First-principles data

CH3C(CH3)N* → CH3C(CH2)N* + H* on the Si-terminated (10-11) surface of hexagonal MoSi2
functional: rev-vdW-DF2
remark: this method missed its lab check
energy barrier for the surface reaction from the adsorbed initial state: 1.20 eV

amorphous In-Ga-Zn oxide (In:Ga:Zn = 3:1:1), In atom (neighbours O at 2.02, 2.07, 2.10 and 2.10 Å; nearest metal Ga at 3.13 Å; 2.7 Å from the defect) at an O vacancy (charge +2; the missing O was bonded to 3 In; nearest metals In at 2.6 Å, In at 2.6 Å, In at 2.7 Å, In at 3.1 Å and In at 3.5 Å)
functional: LAK ΔSCF on r2SCAN geometries
remark: not checked against measurements; a learned potential made the glass; without the cell's charged background, about 0.2 eV higher per unit of positive charge
In 3d chemical shift in binding energy, referenced to the average of all In sites in the defect-free film: 0.72 eV